Simulation summary

quartz (silicon dioxide) (space group #154), platinum interstitial, charge -1, spin 1/2, about C1 symmetry, nucleus: O with 2 Si at 1.61 to 1.72 Å, 2.84 Å from the atom with the most spin by HSE (remark: this charge is never the stable one) -> isotropic part of the ¹⁷O hyperfine tensor -22.5 MHz, anisotropic ¹⁷O hyperfine coupling constant b (A∥ = a + 2b) -7.84 MHz, ¹⁷O NQCC -4.25 MHz, η_Q 0.64, Voronoi atomic spin population ρ 0.047 electrons, net s-electron spin within the atom's projector augmented-wave sphere 0.003 electrons
monoclinic hafnium dioxide, iron interstitial, charge +1, spin 3/2, about Ci symmetry, nucleus: O with 1 Fe at 2.04 Å and 3 Hf at 2.12 to 2.16 Å, 2.04 Å from the atom with the most spin, mean of 2 alike by PBEsol on HSE06 geometries -> isotropic part of the ¹⁷O hyperfine tensor -12.2 MHz, anisotropic ¹⁷O hyperfine coupling constant b (A∥ = a + 2b) -2.16 MHz, ¹⁷O NQCC 1.61 MHz, Voronoi atomic spin population ρ 0.060 electrons